First-principles data

At the ωB97M-V//r2SCAN+rVV10 level, (benzene)(1,3-cyclohexadiene)ruthenium adsorbed on amorphous SiO2 with 4.1 F per nm² (adsorbed as the whole molecule, 0.69 per square nanometre) (remark: not checked against measurements; one small patch, and a learned potential made the glass; the surface is metastable, as it has a lower form) shows an adsorption energy (negative if bound) of -0.76 eV.

According to ωB97M-V//r2SCAN+rVV10, MeSH adsorbed on 4H-SiC(0001), with one OH on each top Si atom (adsorbed as the whole molecule, 1.02 per square nanometre) (remark: not checked against measurements; an idealized termination) has an adsorption energy (negative if bound) of -0.31 eV.

At the r2SCAN+rVV10 level, TiBr4 on clean NiAl(110) (adsorbed as the whole molecule, 1.08 per square nanometre) (remark: this method missed its lab check) shows an adsorption energy (negative if bound) of -1.89 eV.

According to r2SCAN+rVV10, Si2Cl6 adsorbate on a fluorinated α-Al2O3(0001) slab, 15.3 bridging F atoms/nm² (adsorbed as the whole molecule, 0.73 per square nanometre) (remark: not checked against measurements) has an adsorption energy (negative if bound) of -0.41 eV.

At the rev-vdW-DF2//r2SCAN+rVV10 level, Pt(MeCp)Me3 adsorbed on hydroxylated monoclinic HfO2(-111), with 2.3 terminal OH and 2.3 bridging OH per nm² (adsorbed as the whole molecule, 0.76 per square nanometre) (remark: not checked against measurements) shows an adsorption energy (negative if bound) of -0.75 eV.

According to ωB97M-V//r2SCAN+rVV10, HI adsorbed on the hydroxylated anatase TiO2 (001) surface (4.7 terminal OH nm⁻²) (adsorbed as the whole molecule, 0.78 per square nanometre) (remark: not checked against measurements; the real surface's reconstruction is left out; at best metastable, as a reacted form is lower in r2SCAN+rVV10) has an adsorption energy (negative if bound) of -0.29 eV.

According to ωB97M-V//r2SCAN+rVV10, Br2 adsorbate on dimerized Si0.5Ge0.5(100), 2×1 reconstruction, every dimer atom carrying exactly one H (adsorbed as the whole molecule, 0.82 per square nanometre) (remark: not checked against measurements; one random arrangement of the alloy; at best metastable, as a reacted form is lower in r2SCAN+rVV10) has an adsorption energy (negative if bound) of -0.19 eV.

According to r2SCAN+rVV10//rev-vdW-DF2, AlH2(EtCp) adsorbed on Al/Co-terminated CoAl(110) (remark: the same calculation in rev-vdW-DF2 missed its lab check; some starts fell apart, so it may be short-lived; the slab's lower magnetic state isn't used) has an adsorption energy (negative if bound) of -4.60 eV and a formation energy (against Al(s), CH4(g) and H2(g)) of 4.12 eV.